## Pt₂SSe₃, nanosheet
r2SCAN+SOC results
CBM depth below vacuum: 4.41 eV